Relaxed structures from a DFT study of the reaction As2(g) → As2* (adsorption of a growth species) on clean GaSb(110)

They can include metastable forms and reference structures, such as a clean host or a free molecule. Learned potentials proposed many of the starting structures, and made any amorphous part.

A slab (As2Ga30H12Sb30), relaxed in r2SCAN+rVV10 with the first 24 atoms held:
74
Lattice="12.9505 0 0 0 12.2098 0 0 0 25" pbc="T T F"
H 2.158 3.586 6
H 6.475 3.586 6
H 10.792 3.586 6
H 2.158 9.691 6
H 6.475 9.691 6
H 10.792 9.691 6
H 0 0.906 6.123
H 4.317 0.906 6.123
H 8.634 0.906 6.123
H 0 7.011 6.123
H 4.317 7.011 6.123
H 8.634 7.011 6.123
Ga 0 0 7.404
Ga 4.317 0 7.404
Ga 8.634 0 7.404
Sb 2.158 4.579 7.404
Sb 6.475 4.579 7.404
Sb 10.792 4.579 7.404
Ga 0 6.105 7.404
Ga 4.317 6.105 7.404
Ga 8.634 6.105 7.404
Sb 2.158 10.684 7.404
Sb 6.475 10.684 7.404
Sb 10.792 10.684 7.404
Ga 2.148 2.946 9.474
Ga 6.482 2.95 9.506
Ga 10.785 2.971 9.532
Ga 2.148 9.074 9.517
Ga 6.497 9.089 9.518
Ga 10.788 9.1 9.531
Sb 4.313 1.438 9.556
Sb 8.642 1.422 9.591
Sb 12.942 1.416 9.642
Sb 4.335 7.585 9.55
Sb 8.639 7.557 9.572
Sb 12.93 7.571 9.563
Sb 2.159 4.604 11.532
Ga 4.339 12.066 11.64
Sb 6.476 4.455 11.691
Sb 10.743 4.511 11.708
Ga 4.373 6.041 11.66
Ga 12.9 6.034 11.685
Ga 8.577 6.054 11.726
Sb 2.186 10.523 11.738
Sb 6.494 10.564 11.725
Ga 8.649 12.1 11.738
Sb 10.797 10.533 11.774
Ga 0.021 12.033 11.797
Ga 2.232 3.027 13.574
Sb 4.289 1.422 13.711
Sb 4.358 7.566 13.829
Sb 8.644 1.444 13.879
Sb 0.056 1.556 13.881
Ga 6.452 2.944 13.892
Ga 10.786 3.018 13.907
Sb 0.017 7.478 13.9
Sb 8.525 7.619 13.879
Ga 10.763 9.017 13.995
Ga 2.165 9.05 13.977
Ga 6.398 9.291 14.092
Ga 4.618 5.582 15.496
Ga 8.679 5.584 15.501
Ga 12.909 5.432 15.569
Ga 8.502 11.69 15.639
Ga 3.878 0.048 15.908
Sb 2.366 4.256 15.937
Ga 12.941 11.423 16.1
Sb 6.603 4.162 16.299
Sb 10.75 4.195 16.33
Sb 2.25 10.173 16.325
Sb 10.615 10.246 16.323
Sb 6.178 10.713 16.371
As 0.247 1.566 16.601
As 2.538 1.905 17.257

A slab (As2Ga30H12Sb30), relaxed in r2SCAN+rVV10 with the first 24 atoms held:
74
Lattice="12.9505 0 0 0 12.2098 0 0 0 25" pbc="T T F"
H 2.158 3.586 6
H 6.475 3.586 6
H 10.792 3.586 6
H 2.158 9.691 6
H 6.475 9.691 6
H 10.792 9.691 6
H 0 0.906 6.123
H 4.317 0.906 6.123
H 8.634 0.906 6.123
H 0 7.011 6.123
H 4.317 7.011 6.123
H 8.634 7.011 6.123
Ga 0 0 7.404
Ga 4.317 0 7.404
Ga 8.634 0 7.404
Sb 2.158 4.579 7.404
Sb 6.475 4.579 7.404
Sb 10.792 4.579 7.404
Ga 0 6.105 7.404
Ga 4.317 6.105 7.404
Ga 8.634 6.105 7.404
Sb 2.158 10.684 7.404
Sb 6.475 10.684 7.404
Sb 10.792 10.684 7.404
Ga 2.148 2.975 9.524
Ga 6.477 2.972 9.518
Ga 10.797 2.979 9.522
Ga 2.159 9.072 9.515
Ga 6.476 9.063 9.494
Ga 10.793 9.077 9.523
Sb 12.946 1.442 9.579
Sb 4.313 1.455 9.571
Sb 8.64 1.453 9.57
Sb 4.315 7.545 9.573
Sb 8.638 7.543 9.589
Sb 12.949 7.55 9.579
Sb 6.482 10.605 11.649
Sb 2.144 4.473 11.717
Sb 6.471 4.472 11.706
Sb 10.798 4.472 11.72
Ga 4.304 5.993 11.689
Ga 8.637 6.001 11.728
Ga 12.947 6.02 11.717
Sb 2.154 10.584 11.704
Sb 10.802 10.577 11.723
Ga 0.006 12.129 11.725
Ga 4.305 12.119 11.695
Ga 8.653 12.117 11.694
Sb 4.297 1.5 13.825
Sb 8.625 1.482 13.829
Sb 4.301 7.514 13.821
Ga 6.451 9.01 13.751
Sb 0.028 1.477 13.877
Sb 8.631 7.523 13.901
Sb 0.007 7.556 13.879
Ga 2.178 9.088 13.909
Ga 10.782 9.08 13.938
Ga 6.464 3.044 13.961
Ga 10.807 3.002 13.953
Ga 2.162 3.089 14.006
Ga 4.1 11.738 15.511
Ga 8.745 11.714 15.517
Ga 12.926 11.668 15.538
Ga 8.634 5.516 15.613
Ga 0.066 5.56 15.589
Ga 4.377 5.949 15.916
Sb 6.416 10.519 15.951
Sb 6.468 4.231 16.319
Sb 10.839 4.264 16.303
Sb 2.266 4.359 16.344
Sb 2.096 10.309 16.312
Sb 10.795 10.336 16.321
As 5.37 6.949 17.932
As 6.675 8.766 17.969

A slab (As2Ga30H12Sb30), relaxed in r2SCAN+rVV10 with the first 24 atoms held:
74
Lattice="12.9505 0 0 0 12.2098 0 0 0 25" pbc="T T F"
H 2.158 3.586 6
H 6.475 3.586 6
H 10.792 3.586 6
H 2.158 9.691 6
H 6.475 9.691 6
H 10.792 9.691 6
H 0 0.906 6.123
H 4.317 0.906 6.123
H 8.634 0.906 6.123
H 0 7.011 6.123
H 4.317 7.011 6.123
H 8.634 7.011 6.123
Ga 0 0 7.404
Ga 4.317 0 7.404
Ga 8.634 0 7.404
Sb 2.158 4.579 7.404
Sb 6.475 4.579 7.404
Sb 10.792 4.579 7.404
Ga 0 6.105 7.404
Ga 4.317 6.105 7.404
Ga 8.634 6.105 7.404
Sb 2.158 10.684 7.404
Sb 6.475 10.684 7.404
Sb 10.792 10.684 7.404
Ga 2.149 2.971 9.518
Ga 6.473 2.958 9.512
Ga 10.807 2.971 9.524
Ga 2.143 9.085 9.527
Ga 6.486 9.068 9.493
Ga 10.791 9.087 9.532
Sb 0.001 1.438 9.581
Sb 4.307 1.454 9.571
Sb 8.646 1.456 9.579
Sb 8.64 7.542 9.567
Sb 12.947 7.538 9.594
Sb 4.31 7.56 9.564
Ga 8.66 5.943 11.645
Ga 4.302 5.969 11.645
Sb 6.487 10.65 11.621
Sb 2.164 4.424 11.735
Sb 10.81 4.429 11.743
Sb 6.465 4.458 11.697
Ga 0.007 5.978 11.723
Sb 2.138 10.616 11.71
Sb 10.784 10.606 11.73
Ga 4.304 12.132 11.705
Ga 8.645 12.191 11.759
Ga 12.925 12.165 11.759
Sb 4.345 7.544 13.735
Sb 8.648 7.485 13.735
Ga 6.534 9.022 13.668
Sb 4.342 1.385 13.921
Sb 12.9 1.512 13.934
Sb 8.576 1.551 13.949
Sb 0.027 7.54 13.859
Ga 10.781 9.048 13.895
Ga 2.182 9.075 13.875
Ga 2.171 2.971 14.004
Ga 6.361 3.132 14.026
Ga 10.744 3.145 14.12
Ga 0.036 11.648 15.528
Ga 8.796 11.665 15.519
Ga 0.057 5.584 15.618
Ga 4.276 11.515 15.57
Ga 4.231 5.942 15.78
Ga 8.534 6.16 15.992
Sb 6.624 10.222 16.039
Sb 2.252 4.29 16.312
Sb 2.132 10.242 16.301
Sb 10.86 10.29 16.284
Sb 10.731 4.568 16.405
Sb 6.731 4.209 16.457
As 7.413 7.949 17.515
As 5.596 6.367 17.716

A slab (As2Ga30H12Sb30), relaxed in r2SCAN+rVV10 with the first 24 atoms held:
74
Lattice="12.9505 0 0 0 12.2098 0 0 0 25" pbc="T T F"
H 2.158 3.586 6
H 6.475 3.586 6
H 10.792 3.586 6
H 2.158 9.691 6
H 6.475 9.691 6
H 10.792 9.691 6
H 0 0.906 6.123
H 4.317 0.906 6.123
H 8.634 0.906 6.123
H 0 7.011 6.123
H 4.317 7.011 6.123
H 8.634 7.011 6.123
Ga 0 0 7.404
Ga 4.317 0 7.404
Ga 8.634 0 7.404
Sb 2.158 4.579 7.404
Sb 6.475 4.579 7.404
Sb 10.792 4.579 7.404
Ga 0 6.105 7.404
Ga 4.317 6.105 7.404
Ga 8.634 6.105 7.404
Sb 2.158 10.684 7.404
Sb 6.475 10.684 7.404
Sb 10.792 10.684 7.404
Ga 2.158 2.974 9.52
Ga 6.472 2.969 9.518
Ga 10.795 2.969 9.518
Ga 2.158 9.08 9.522
Ga 6.474 9.078 9.517
Ga 10.792 9.077 9.517
Sb 0.003 1.445 9.576
Sb 4.313 1.445 9.576
Sb 8.633 1.446 9.577
Sb 0.001 7.552 9.578
Sb 4.315 7.552 9.578
Sb 8.633 7.554 9.563
Sb 2.158 4.474 11.713
Sb 6.472 4.475 11.704
Sb 10.794 4.476 11.704
Ga 0.001 6.009 11.708
Ga 4.315 6.008 11.707
Ga 8.633 5.998 11.667
Sb 2.158 10.582 11.718
Sb 6.473 10.59 11.704
Sb 10.793 10.589 11.703
Ga 0.001 12.12 11.71
Ga 4.315 12.12 11.71
Ga 8.633 12.125 11.716
Sb 8.633 7.532 13.785
Sb 4.331 1.469 13.859
Sb 8.633 1.483 13.857
Sb 12.936 1.468 13.859
Ga 2.158 2.991 13.935
Sb 4.323 7.551 13.863
Sb 12.944 7.552 13.864
Ga 2.158 9.089 13.934
Ga 6.498 9.079 13.898
Ga 10.769 9.079 13.898
Ga 6.481 3.04 13.953
Ga 10.786 3.039 13.953
Ga 0.019 11.66 15.524
Ga 4.298 11.661 15.523
Ga 8.633 11.669 15.518
Ga 4.321 5.558 15.564
Ga 12.946 5.558 15.564
Ga 8.634 5.878 15.817
Sb 2.158 4.256 16.289
Sb 6.509 4.303 16.302
Sb 10.758 4.304 16.301
Sb 2.158 10.358 16.292
Sb 6.479 10.364 16.253
Sb 10.788 10.364 16.252
As 7.548 7.392 17.759
As 9.726 7.394 17.762

A slab (As2Ga30H12Sb30), relaxed in r2SCAN+rVV10 with the first 24 atoms held:
74
Lattice="12.9505 0 0 0 12.2098 0 0 0 25" pbc="T T F"
H 2.158 3.586 6
H 6.475 3.586 6
H 10.792 3.586 6
H 2.158 9.691 6
H 6.475 9.691 6
H 10.792 9.691 6
H 0 0.906 6.123
H 4.317 0.906 6.123
H 8.634 0.906 6.123
H 0 7.011 6.123
H 4.317 7.011 6.123
H 8.634 7.011 6.123
Ga 0 0 7.404
Ga 4.317 0 7.404
Ga 8.634 0 7.404
Sb 2.158 4.579 7.404
Sb 6.475 4.579 7.404
Sb 10.792 4.579 7.404
Ga 0 6.105 7.404
Ga 4.317 6.105 7.404
Ga 8.634 6.105 7.404
Sb 2.158 10.684 7.404
Sb 6.475 10.684 7.404
Sb 10.792 10.684 7.404
Ga 2.16 2.981 9.526
Ga 6.469 2.978 9.517
Ga 10.798 2.977 9.517
Ga 2.167 9.074 9.52
Ga 6.472 9.066 9.513
Ga 10.784 9.064 9.51
Sb 0.002 1.449 9.574
Sb 4.315 1.45 9.575
Sb 8.635 1.47 9.559
Sb 0.005 7.548 9.576
Sb 4.313 7.533 9.593
Sb 8.63 7.54 9.576
Sb 2.164 4.457 11.743
Sb 6.473 4.477 11.708
Sb 10.792 4.473 11.715
Ga 0.004 5.998 11.702
Ga 8.631 6.008 11.714
Sb 2.16 10.586 11.707
Sb 6.503 10.605 11.675
Sb 10.758 10.589 11.68
Ga 4.33 12.106 11.693
Ga 12.93 12.082 11.674
Ga 8.632 12.162 11.69
Ga 4.323 6.015 11.751
Sb 12.942 7.642 13.786
Sb 4.368 1.419 13.859
Sb 12.878 1.366 13.85
Sb 8.604 1.473 13.865
Ga 2.122 2.781 13.852
Ga 10.778 2.995 13.94
Sb 4.382 7.605 13.851
Sb 8.629 7.559 13.859
Ga 2.215 9.112 13.931
Ga 10.76 9.134 13.906
Ga 6.503 9.155 13.896
Ga 6.469 3.067 13.967
Ga 12.786 5.669 15.453
Ga 8.634 11.671 15.539
Ga 8.594 5.564 15.567
Ga 4.336 11.634 15.551
Ga 12.943 11.596 15.557
Sb 2.207 4.582 15.785
Ga 4.422 6.047 15.957
Sb 6.425 4.313 16.31
Sb 10.772 4.271 16.304
Sb 2.176 10.341 16.307
Sb 6.498 10.348 16.293
Sb 10.767 10.335 16.295
As 3.777 6.57 18.291
As 2.335 4.843 18.437

A slab (As2Ga30H12Sb30), relaxed in r2SCAN+rVV10 with the first 24 atoms held:
74
Lattice="12.9505 0 0 0 12.2098 0 0 0 25" pbc="T T F"
H 2.158 3.586 6
H 6.475 3.586 6
H 10.792 3.586 6
H 2.158 9.691 6
H 6.475 9.691 6
H 10.792 9.691 6
H 0 0.906 6.123
H 4.317 0.906 6.123
H 8.634 0.906 6.123
H 0 7.011 6.123
H 4.317 7.011 6.123
H 8.634 7.011 6.123
Ga 0 0 7.404
Ga 4.317 0 7.404
Ga 8.634 0 7.404
Sb 2.158 4.579 7.404
Sb 6.475 4.579 7.404
Sb 10.792 4.579 7.404
Ga 0 6.105 7.404
Ga 4.317 6.105 7.404
Ga 8.634 6.105 7.404
Sb 2.158 10.684 7.404
Sb 6.475 10.684 7.404
Sb 10.792 10.684 7.404
Ga 2.165 2.978 9.517
Ga 6.474 2.981 9.526
Ga 10.786 2.977 9.517
Ga 2.162 9.066 9.513
Ga 6.466 9.074 9.52
Ga 10.8 9.064 9.51
Sb 4.319 1.449 9.575
Sb 8.631 1.449 9.574
Sb -0.001 1.469 9.56
Sb 0.003 7.541 9.576
Sb 4.32 7.533 9.593
Sb 8.629 7.548 9.575
Sb 2.161 4.477 11.708
Sb 6.47 4.457 11.742
Sb 10.792 4.473 11.715
Ga 0.003 6.009 11.713
Ga 8.629 5.998 11.7
Sb 2.132 10.605 11.676
Sb 6.474 10.585 11.708
Sb 10.826 10.588 11.68
Ga 4.305 12.107 11.694
Ga 8.654 12.082 11.675
Ga 0.001 12.16 11.689
Ga 4.311 6.015 11.753
Sb 8.704 1.368 13.849
Sb 8.642 7.639 13.786
Sb 4.266 1.421 13.859
Sb 0.029 1.472 13.863
Ga 6.511 2.787 13.853
Ga 10.806 2.994 13.939
Sb 0.005 7.558 13.86
Sb 4.252 7.605 13.854
Ga 6.42 9.111 13.933
Ga 10.824 9.132 13.907
Ga 2.131 9.156 13.897
Ga 2.163 3.065 13.964
Ga 8.801 5.668 15.455
Ga 4.299 11.635 15.549
Ga 0.001 11.671 15.539
Ga 0.041 5.562 15.566
Ga 8.64 11.598 15.556
Sb 6.427 4.584 15.79
Ga 4.21 6.045 15.961
Sb 2.208 4.309 16.306
Sb 10.815 4.269 16.304
Sb 2.137 10.349 16.293
Sb 6.459 10.342 16.308
Sb 10.817 10.337 16.293
As 4.843 6.56 18.301
As 6.279 4.827 18.443

A slab (As2Ga30H12Sb30), relaxed in r2SCAN+rVV10 with the first 24 atoms held:
74
Lattice="12.9505 0 0 0 12.2098 0 0 0 25" pbc="T T F"
H 2.158 3.586 6
H 6.475 3.586 6
H 10.792 3.586 6
H 2.158 9.691 6
H 6.475 9.691 6
H 10.792 9.691 6
H 0 0.906 6.123
H 4.317 0.906 6.123
H 8.634 0.906 6.123
H 0 7.011 6.123
H 4.317 7.011 6.123
H 8.634 7.011 6.123
Ga 0 0 7.404
Ga 4.317 0 7.404
Ga 8.634 0 7.404
Sb 2.158 4.579 7.404
Sb 6.475 4.579 7.404
Sb 10.792 4.579 7.404
Ga 0 6.105 7.404
Ga 4.317 6.105 7.404
Ga 8.634 6.105 7.404
Sb 2.158 10.684 7.404
Sb 6.475 10.684 7.404
Sb 10.792 10.684 7.404
Ga 2.158 2.973 9.519
Ga 6.475 2.976 9.52
Ga 10.792 2.976 9.521
Ga 2.158 9.068 9.511
Ga 6.48 9.076 9.517
Ga 10.787 9.076 9.517
Sb -0.001 1.446 9.573
Sb 4.318 1.446 9.573
Sb 8.633 1.448 9.575
Sb 8.634 7.545 9.592
Sb 4.321 7.555 9.572
Sb 12.946 7.555 9.572
Sb 2.158 4.504 11.691
Sb 6.467 4.479 11.711
Sb 10.8 4.479 11.711
Ga 4.321 6.028 11.708
Ga 8.633 5.994 11.725
Ga 12.946 6.028 11.708
Sb 2.158 10.563 11.701
Sb 6.481 10.574 11.711
Sb 10.786 10.573 11.711
Ga 0.003 12.095 11.686
Ga 4.313 12.095 11.686
Ga 8.634 12.117 11.703
Sb 0.015 1.474 13.797
Sb 4.302 1.474 13.797
Sb 8.634 1.491 13.827
Ga 2.158 3.023 13.899
Ga 6.456 3.008 13.934
Ga 10.811 3.008 13.935
Sb 8.633 7.508 13.917
Sb 4.321 7.567 13.87
Sb 12.945 7.567 13.87
Ga 2.158 9.103 13.937
Ga 6.492 9.098 13.939
Ga 10.774 9.098 13.939
Ga 0.002 5.548 15.535
Ga 4.314 5.548 15.535
Ga 0.064 11.72 15.498
Ga 4.251 11.72 15.499
Ga 8.634 11.717 15.511
Ga 8.633 5.656 15.89
Sb 2.158 4.25 16.268
Sb 6.43 4.217 16.284
Sb 10.837 4.218 16.284
Sb 2.158 10.375 16.297
Sb 6.442 10.466 16.253
Sb 10.826 10.466 16.254
As 8.631 8.252 17.01
As 8.628 6.548 18.359

A slab (As2Ga30H12Sb30), relaxed in r2SCAN+rVV10 with the first 24 atoms held:
74
Lattice="12.9505 0 0 0 12.2098 0 0 0 25" pbc="T T F"
H 2.158 3.586 6
H 6.475 3.586 6
H 10.792 3.586 6
H 2.158 9.691 6
H 6.475 9.691 6
H 10.792 9.691 6
H 0 0.906 6.123
H 4.317 0.906 6.123
H 8.634 0.906 6.123
H 0 7.011 6.123
H 4.317 7.011 6.123
H 8.634 7.011 6.123
Ga 0 0 7.404
Ga 4.317 0 7.404
Ga 8.634 0 7.404
Sb 2.158 4.579 7.404
Sb 6.475 4.579 7.404
Sb 10.792 4.579 7.404
Ga 0 6.105 7.404
Ga 4.317 6.105 7.404
Ga 8.634 6.105 7.404
Sb 2.158 10.684 7.404
Sb 6.475 10.684 7.404
Sb 10.792 10.684 7.404
Ga 2.161 2.972 9.522
Ga 6.48 2.961 9.498
Ga 10.793 2.977 9.526
Ga 2.146 9.068 9.506
Ga 6.477 9.078 9.524
Ga 10.792 9.079 9.521
Sb 4.32 1.44 9.578
Sb 8.641 1.44 9.583
Sb -0.001 1.453 9.571
Sb 12.943 7.543 9.579
Sb 4.313 7.558 9.57
Sb 8.635 7.55 9.58
Sb 6.466 4.525 11.644
Sb 2.157 4.482 11.71
Sb 10.803 4.477 11.726
Ga 0.005 6.023 11.726
Ga 4.291 6.038 11.707
Ga 8.66 6.02 11.722
Sb 2.136 10.574 11.686
Sb 6.493 10.561 11.733
Sb 10.813 10.574 11.72
Ga 0.001 12.136 11.705
Ga 4.31 12.066 11.677
Ga 8.65 12.103 11.715
Ga 6.355 2.839 13.66
Sb 4.197 1.39 13.829
Sb 8.629 1.475 13.859
Sb 12.941 1.472 13.861
Sb 0.035 7.545 13.892
Sb 4.304 7.545 13.857
Sb 8.657 7.556 13.877
Ga 2.173 9.115 13.909
Ga 10.818 9.096 13.948
Ga 10.795 3.037 13.98
Ga 2.128 3.054 13.961
Ga 6.456 9.076 13.966
Ga 8.609 11.667 15.531
Ga 12.943 11.669 15.533
Ga 0.221 5.527 15.577
Ga 8.943 5.618 15.634
Ga 4.302 11.643 15.56
Sb 6.746 4.19 15.971
Ga 4.227 5.933 15.959
Sb 2.138 10.354 16.283
Sb 6.467 10.369 16.309
Sb 10.778 10.391 16.287
Sb 2.321 4.171 16.369
Sb 11.016 4.24 16.37
As 5.967 6.198 17.594
As 5.923 3.859 18.332
